Computed values

* normal-density amorphous SiO2 generated by bond switching, reaction Si-O + H2O → Si-OH + H-O of one molecule with one Si-O bond, at the top of the barrier, for one 1.63 Å bond picked for a low TS, first shell of attacked Si: 4 O, of leaving O: 2 Si, angle at that O: 130°: r2SCAN+rVV10 (remark: the glass is a bond-switching model) net charge on the attacked Si by Bader partitioning 3.27 e, Bader charge q(O) of the leaving atom -1.55 e, net Bader charge on the reacting molecule's O -1.43 e, transferred-H Bader charge 0.67 e
* reaction Mo(CH2CHCH2)Cp(CO)* → MoCp(CO)* + CH2CHCH2* on Mo(111): harmonic transition-state theory on RPBE//rev-vdW-DF2 (remark: further bonds break past the saddle) log10 of the forward rate constant in s⁻¹ at 200 °C 10.1, log10 of the forward rate constant in s⁻¹ at 300 °C 10.7, log10 of the forward rate constant in s⁻¹ at 400 °C 11.2, lg(k_rev/s⁻¹) at 300 °C, site-normalised, unit coverages 4.6
* bare RuAl(110) surface, C atom (bonded to 2 H, O and C; one of 4 alike) of intact adsorbed Si(OEt)4, surface concentration Γ = 1.00 nm⁻²: PBEsol ΔSCF on r2SCAN+rVV10 geometries (remark: not checked against measurements; at best metastable, as a reacted form is lower) core-level C 1s binding-energy shift (relative to C bonded to 2 H, O and C in gaseous Si(OEt)4, after adding the adsorbate-free surface's work function) -1.12 eV
* surface reaction (CH3)2NNH2_ads → N(CH3)2_ads + NH2_ads at the Hf/N-terminated (100) surface of HfN: harmonic transition-state theory on optB88-vdW//rev-vdW-DF2 (remark: the same calculation in rev-vdW-DF2 missed its lab check on barriers; the program warned about an electronic state) log10 of the forward rate constant in s⁻¹ at 200 °C 11.9, log10 of the forward rate constant in s⁻¹ at 300 °C 12.2, log10 of the forward rate constant in s⁻¹ at 400 °C 12.4, lg(k_rev/s⁻¹) at 300 °C, site-normalised, unit coverages -14.1, base-10 logarithm of the reactive sticking coefficient at 300 °C 0.0
* Σ9 (221)[1-10] symmetric tilt grain boundary in rock-salt TaC: r2SCAN (remark: not checked against measurements) γ_GB 2.394 J/m2, interfacial excess volume per unit area 0.29 Å
* reaction Al(Me-amd)(C2H5)2* → Al(C2H5)2* + Me-amd* on Al-terminated θ-CuAl2(001), Me-amd: N,N'-dimethylacetamidinate: rev-vdW-DF2 (remark: this method missed its lab check; a lower path, on which other bonds change too, may exist; DFT didn't follow the whole path) barrier height from the adsorbed reactant to the transition state 1.43 eV, E_a,app (from the gas-phase reactant) -0.36 eV
* monoclinic HfO2 in P21/c, interstitial Ir, net spin 1 μB at charge 0 and 0 μB at charge -1, in a metastable form at charge 0: r2SCAN (remark: one charge is never the lowest (negative U); such energies were too low in their lab check) vertical PL energy, conduction band electron captured by the defect at q = 0 0.96 eV, vertical absorption energy for exciting an electron from the defect at charge -1 to the conduction band 3.00 eV
* underdense amorphous InGaZnO4 of density 4.75 g/cm³, O atom (bonded to 1 In, 1 Ga and 1 Zn; 3.48 Å from the defect) at interstitial H (charge -1; as a hydroxyl; nearest metals Zn at 2.5 Å, Zn at 2.5 Å, Zn at 3.2 Å, Ga at 3.6 Å and In at 3.6 Å): r2SCAN (remark: not checked against measurements; a learned potential made the glass; metals trap two of the electrons, and in HSE06 such forms are almost never as stable as charge +1; without the cell's charged background, about 0.2 eV higher per unit of positive charge; with the core hole its sign may differ) O 1s binding energy shift without final-state effects, relative to the O average in the defect-free film -0.62 eV, initial-state O 1s core-level shift (CLS) from the same atom's binding energy in the pristine structure -0.02 eV
* the gas-phase ligand exchange SiHCl3 + BH3 → SiH2Cl2 + BH2Cl: transition-state theory with Eckart tunneling on r2SCAN-D4//ωB97X-D3(BJ) (remark: not checked against measurements) log₁₀[k_∞(100 °C)/(cm³ molec⁻¹ s⁻¹)] -18.9, log₁₀[k_∞(200 °C)/(cm³ molec⁻¹ s⁻¹)] -17.7, log₁₀[k_∞(300 °C)/(cm³ molec⁻¹ s⁻¹)] -16.9, log₁₀[k_∞(400 °C)/(cm³ molec⁻¹ s⁻¹)] -16.3
* gaseous GaH2(OSiMe3), name: dihydrido(trimethylsiloxo)gallium: binary-encounter-Bethe (BEB) theory on Hartree-Fock orbitals with an ωB97M-V threshold (remark: not checked against measurements) electron-impact total ionization cross section (TICS) at 10 eV 0.0220 Å², electron-impact total ionization cross section (TICS) at 12 eV 0.554 Å², electron-impact total ionization cross section (TICS) at 15 eV 1.90 Å², electron-impact total ionization cross section (TICS) at 20 eV 5.83 Å², electron-impact total ionization cross section (TICS) at 30 eV 11.3 Å², electron-impact total ionization cross section (TICS) at 50 eV 15.9 Å²
* solid Zr(C9H19O4Si2)2(OSiMe3)2 (C9H19O4Si2 has SMILES C[Si](C)(C)OC(=O)C=C([O-])O[Si](C)(C)C), molecular crystal, space group C2/c, 2 formula units per primitive cell: r2SCAN+rVV10//rev-vdW-DF2 (remark: the same calculation in rev-vdW-DF2 missed its lab check on differences between like compounds; melting and decomposition are ignored; the volume may be wrong, to judge by measurements) log10 of the vapor pressure in Pa at 25 °C -4.5, log10 of the vapor pressure in Pa at 75 °C -0.6, log10 of the vapor pressure in Pa at 125 °C 2.4, log10 of the vapor pressure in Pa at 175 °C 4.6, solid–vapour equilibrium temperature at 1 Torr 393 K
* transfer of one H atom from adsorbed cyclo[CH(SiH2)CHCHCHCH] to the surface, giving cyclo[CH(SiH)CHCHCHCH]*, on the silicon-terminated (111) facet of CoSi2: harmonic transition-state theory on r2SCAN+rVV10//rev-vdW-DF2 (remark: the same calculation in rev-vdW-DF2 missed its lab check on barriers) log10 of the forward rate constant in s⁻¹ at 200 °C 10.5, log10 of the forward rate constant in s⁻¹ at 300 °C 11.1, log10 of the forward rate constant in s⁻¹ at 400 °C 11.5, lg(k_rev/s⁻¹) at 300 °C, site-normalised, unit coverages 6.7
* amorphous mixed oxide of indium, gallium and zinc in the atomic proportions 1:1:2, In atom (bonded to 5 O; 2.95 Å from the defect) at an O vacancy holding two H (charge 0; as two H on metals; the missing O was bonded to 1 In and 3 Zn; nearest metals Zn at 1.8 Å, In at 2.1 Å, Zn at 2.1 Å, Zn at 2.6 Å and Zn at 3.5 Å): LAK on r2SCAN geometries (remark: such values missed their lab check, which had only other elements; a learned potential made the glass) ¹¹⁵In C_Q 243 MHz
* anatase TiO2 with 4 interstitial H and 1 Ti vacancy in 8 formula units, most favorable arrangement found, P1 symmetry, no external stress: HSE06 on r2SCAN+rVV10 geometries (remark: not checked against measurements) theoretical energy gap 3.71 eV
* w-CoO(0001) with a bridging OH density of 5.7 × 10¹⁴ cm⁻² (Co native oxide model), reaction O-H* + HfCl4 → O-HfCl3* + HCl at a full inhibitor layer of acetylacetone (enol) (bound by Hacac + OH* → C5H7O2* + H2O; 2.8 per nm²), surface cell area 1.40 nm²: optB88-vdW//r2SCAN+rVV10 (remark: not checked against measurements; this method nearly closes the oxide's gap) ΔE, separated reactants → separated products -1.16 eV
* gas-phase reaction Rh(CO)4 → Rh(CO)3 + CO: CCSD(T)//PBE0-D3(BJ) (remark: not checked against measurements) bond dissociation enthalpy, ΔH_298 84.3 kJ mol⁻¹
* Mo self-diffusion along the metastable form of the coincidence interface of Mo(110) with two sheets of graphene, 16:22 interface supercell, layers twisted by 6.2°, graphene lattice strained -0.1% and -2.6%: RPBE+D4 (remark: the same calculation in r2SCAN missed its lab check; an idealized interface; its dispersion energy is unsure; the clean interface may be only metastable) diffusion activation energy along [-111], including any defect formation 2.52 eV, diffusion activation energy along [1-12], including any defect formation 2.52 eV, activation energy in the easiest direction minus the bulk value -2.03 eV
* Si0.5Ge0.5(100)-2×1 with one H per dimer atom, post-replacement of 3.3 H/nm² with Br, reaction H(surface) + HBr(g) → Br(surface) + H2(g), 1.23 nm² supercell: r2SCAN+rVV10 (remark: this method missed its lab check on metals; one random arrangement of the alloy) cumulative average reaction energy up to this coverage, starting from zero -0.93 eV, mean reaction energy between 1.6 nm⁻² and this coverage -0.92 eV
* an extra In atom in amorphous SiBCN with 8% H, charge +3, mean over cells' lowest sites: r2SCAN (remark: the glass is a bond-switching model; the guest binds to a flaw of the glass in some cells) QTAIM charge of In 1.06 e, total magnetization 0 μB
* CH2 on Si(111) terminated by one H atom per surface Si atom, coverage 0.87 per nm², reacted: CH3 (with H from the surface, on Si): r2SCAN+rVV10 E_ads,nl (nonlocal dispersion part of the adsorption energy) -0.10 eV
* CH3CCH* -> CH3CC* + H* on γ-TiAl(110) with Al termination: RPBE//rev-vdW-DF2 barrier height from the adsorbed reactant to the transition state 0.55 eV, E_a,app (from the gas-phase reactant) -0.96 eV
* aqueous conversion of [MoO2(C3H2O4)(OH)(H2O)]⁻ (distorted octahedral, singlet, ligand bound by 2 carboxyl O) to [MoO2(C3H2O4)(OH)]⁻ (trigonal bipyramidal, singlet, ligand bound by 2 carboxyl O), balanced by liquid water; ligand, in any protonation state: malonate: LC-ωPBE-D3(BJ)/SMD//B3LYP-D4 with no outer waters (remark: not checked against measurements) standard Gibbs free energy change at 25 °C -0.5 kJ mol⁻¹
* fluorinated monoclinic ZrO2(-111), with 18.0 F per nm², reaction ZrCl3* + F* → Zr vacancy + ZrFCl3(g) at a top Zr atom (originally bonded to already come out onto the surface, 6.4 Å from its site, and has 6 F), in a rebuilt form of the surface, 1.33 nm² cell: ωB97M-V//r2SCAN+rVV10 (remark: not checked against measurements; the surface has many rebuilt forms, and lower ones may exist; the surface is metastable, as it has a lower form) desorption energy of the etching product 2.43 eV
* the gas-phase ligand exchange Rh(CH2CHCH2)3 + BH3 → RhH(CH2CHCH2)2 + BH2CH2CHCH2: transition-state theory with Eckart tunneling on ωB97M-V//ωB97X-D3(BJ) (remark: not checked against measurements; a lower saddle may exist; overstated, as the saddle lies below the reactants) log10 of the per-collision reaction probability at 100 °C in the high-pressure limit -7.0, log10 of the per-collision reaction probability at 200 °C in the high-pressure limit -6.6, log10 of the per-collision reaction probability at 300 °C in the high-pressure limit -6.3, log10 of the per-collision reaction probability at 400 °C in the high-pressure limit -6.1
* Ru(0001) (clean surface), reaction Hhfac → C5HF6O2* + H* (by C-H scission; Hhfac = hexafluoroacetylacetone (enol)), surface cell area 1.01 nm²: optB88-vdW//r2SCAN+rVV10 (remark: not checked against measurements) reaction energy with the products still adsorbed, referenced to the separated reactants -2.10 eV
* amorphous In-Ga-Zn oxide (In:Ga:Zn = 1:3:6), O atom (neighbours Ga at 1.82 Å (which has 4 O), Zn at 1.97 Å (5 O), In at 2.03 Å (6 O)), defect-free, quenched sample 4, 1 eV broadening, energy scale calibrated to ZnO's measured peak: r2SCAN with a full core hole (remark: such values missed their lab check; a learned potential made the glass) leading-edge position of the O K-edge XAS at σ_abs = 0.25 Mb 531.92 eV, O K-edge XAS intensity-weighted average energy (IWAE, 528–548 eV) 538.66 eV, E_peak (O K-edge XAS, peak 1 of 3) 534.0 eV, energy of the 2nd of 3 maxima in the oxygen K-edge X-ray absorption spectrum 537.2 eV, energy of the 3rd of 3 absorption maxima at the oxygen K edge 544.2 eV
* amorphous mixed oxide of indium, gallium and zinc in the atomic proportions 1:3:2, In atom (neighbours O at 2.04, 2.05, 2.09 and 2.09 Å; nearest metal Ga at 2.83 Å; 4.62 Å from the defect) at an O vacancy holding one H (charge 0; as H on metal; the missing O was bonded to 2 Ga and 1 Zn; nearest metals Ga at 1.7 Å, Zn at 2.0 Å, Ga at 2.8 Å, Ga at 3.3 Å and Ga at 3.3 Å): r2SCAN (remark: a learned potential made the glass; it may ionize in a larger cell; this form is never the stable one in HSE06) s-projected atomic spin population (PAW sphere) 0.008 electrons, p-orbital spin population in the atom's PAW sphere 0.002 electrons, local d spin magnetization in the PAW sphere 0.005 electrons
* β-Si3N4, substitutional yttrium on the silicon site (Y_Si), charge -2, spin 1/2, about Cs symmetry, nucleus: Si with 4 N at 1.70 to 1.74 Å, 5.29 Å from the atom with the most spin, mean of 2 alike: HSE06 (remark: this charge is never the stable one) net spin within the atom's Voronoi cell 0.007 electrons, s-projected spin magnetization within the atom's PAW sphere 0.001 electrons, p-orbital spin population in the atom's PAW sphere 0.002 electrons, d-projected spin magnetization within the atom's PAW sphere 0.002 electrons
* Ru2B3 in P63/mmc, No. 194: RPBE + Boltzmann transport (remark: the same calculation in r2SCAN missed its lab check) electron-phonon resistivity at 673 K along [100] 12.8 uOhm cm, ρ_c(673 K), phonon-limited 26.0 uOhm cm, orientationally averaged phonon-limited resistivity at 673 K 15.4 uOhm cm
* scission of surface-bound CC(CF3)O into surface-bound CF3CO and a carbon adatom on Ir(211): harmonic transition-state theory on optB88-vdW//rev-vdW-DF2 (remark: the same calculation in rev-vdW-DF2 missed its lab check on barriers) log10 of the forward rate constant in s⁻¹ at 200 °C 3.2, log10 of the forward rate constant in s⁻¹ at 300 °C 5.0, log10 of the forward rate constant in s⁻¹ at 400 °C 6.2, lg(k_rev/s⁻¹) at 300 °C, site-normalised, unit coverages 1.9
* gas-phase reaction Cd(NMe2) → Cd + NMe2: CCSD(T)//PBE0-D3(BJ) (remark: not checked against measurements; a large T1 diagnostic) bond dissociation enthalpy, ΔH_298 6.5 kJ mol⁻¹
* wurtzite-phase GaN, uniform switching path through layered-hexagonal, (0001) film, ε_biax = 0%: RPA@r2SCAN on r2SCAN+rVV10 geometries (remark: not checked against measurements) ferroelectric switching barrier 597.7 meV per formula unit